bare Ru(0001), reaction Ru(PhEt)(Et-chd) → Ru(PhEt)* + Et-chd* (Ru(PhEt)(Et-chd) = (1-ethyl-1,4-cyclohexadiene)(ethylbenzene)ruthenium) at a full inhibitor layer of trimethoxy(propyl)silane (bound by Si(nPr)(OMe)3 → SiC6H15O3* + ½ H2; 1.9 per nm²), 1.57 nm² cell, gas at 10 Pa; transition-state theory on rev-vdW-DF2//r²SCAN+rVV10 (remark: not checked against measurements; a higher saddle may lie on the way; from a constrained structure, not a true saddle; the inhibitors move aside, over an unknown barrier; with estimated vibrations); Arrhenius activation energy of the reaction from the adsorbed state at 250 °C: 2.92 eV; lg(k/s⁻¹) for the reaction starting from the adsorbed state, 250 °C: -13.1; log10 of the forward rate per site in s⁻¹ at 250 °C, ignoring the reverse reaction: -22.1
β-phase Si3N4(0001) covered by 6.0 OH and 6.0 NH per nm², reaction O-H* + MoO2Cl2 → O-MoO2Cl* + HCl at a full inhibitor layer of (dimethylamino)trimethylsilane (bound by SiMe3(NMe2) + H* → SiC3H9* + C2H7N; 2.0 per nm²), 1.50 nm² supercell, gas pressure 10 Pa; transition-state theory on r²SCAN+rVV10 (remark: not checked against measurements; from a constrained structure, not a true saddle; the slab has a lower form; with estimated vibrations); Arrhenius activation energy of the reaction from the adsorbed state at 400 °C: 1.08 eV; log10 of the frequency factor for reaction of the adsorbed molecule in s⁻¹ at 400 °C: 12.4; lg(k/s⁻¹) for the reaction starting from the adsorbed state, 400 °C: 4.3; log10 of the reaction probability at 400 °C: -10.2
a-Al2O3 with an OH site density of 7.2 sites/nm², reaction Mo(CO)6 → Mo(CO)5* + CO at a full inhibitor layer of butyl(dimethylamino)dimethylsilane (bound by SiMe2(nBu)(NMe2) + H* → SiC6H15* + C2H7N; 2.7 per nm²), 1.11 nm² supercell, gas pressure 10 Pa; transition-state theory on rev-vdW-DF2//r²SCAN+rVV10 (remark: not checked against measurements; from a constrained structure, not a true saddle; one patch of a glass that a learned potential made; the slab has a lower form; with estimated vibrations); Arrhenius activation energy of the reaction from the adsorbed state at 250 °C: 5.93 eV; lg(k/s⁻¹) for the reaction starting from the adsorbed state, 250 °C: -44.9; log10 of the reaction probability at 250 °C: -58.7
bare W(110), reaction Mo(PhEt)2 → C16H19Mo* + H* (by C-H scission; Mo(PhEt)2 = bis(ethylbenzene)molybdenum) at a full inhibitor layer of aniline (bound by aniline → C6H6N* + ½ H2; 2.0 per nm²), less one molecule per cell,, 1.48 nm² cell, gas at 10 Pa; transition-state theory on optB88-vdW//r²SCAN+rVV10 (remark: not checked against measurements; with estimated vibrations); Arrhenius activation energy of the reaction from the adsorbed state at 250 °C: 0.40 eV; lg(k/s⁻¹) for the reaction starting from the adsorbed state, 250 °C: 9.2; log10 of the reverse rate constant in s⁻¹ at 250 °C: 9.2